Computed values

MS2 gives CdMg2HgS3Se (Amm2) a formation energy from the elements of -0.93 eV per atom.

GGA-PBEsol gives Cu8GeSn (P422) a formation energy from the elements of 0.14 eV per atom.

OFR2 predicts that AgO2Ra2ReS4 (I4/mmm) has a formation energy from the elements of -1.29 eV per atom.

PET-MAD-S 1.6 (machine-learned potential) predicts that BGaIn3NP4 (Cm) has a formation energy from the elements of -0.15 eV per atom.

WC gives As2Ga3P (C222_1) (remark: doubtful: it includes the strain energy of another functional's geometry) a formation energy from the elements of -0.33 eV per atom.

GGA-PBEsol predicts that Co3RuSi4Zr4 (P-1) (remark: doubtful: it relaxed to a cell whose proportions differ from the given one's by over 8%) has a formation energy from the elements of -0.90 eV per atom.

PBEsol+D3 gives matlockite-type BaFI (P4/nmm) a formation energy from the elements of -3.29 eV per atom.

GGA-PBEsol gives CoCuFeGe2 (Pmma) a formation energy from the elements of -0.21 eV per atom.

DFT-LDA predicts that Co2Al5 (P63/mmc) (remark: doubtful: it includes the strain energy of another functional's geometry) has a formation energy from the elements of -0.51 eV per atom. In experiments on it, the formation enthalpy is -70 kcal/mol (hexagonal).

r²SCAN predicts that CuNi3Ti2 (P-3m1) has a formation energy from the elements of -0.33 eV per atom.

HSE predicts that Co2Pd12Rh (C2/m) (remark: doubtful: it includes the strain energy of another functional's geometry) has a formation energy from the elements of -0.16 eV per atom.

HSE06+D3(BJ) predicts that ReSe4Te4W3 (Imm2) has a formation energy from the elements of -0.29 eV per atom.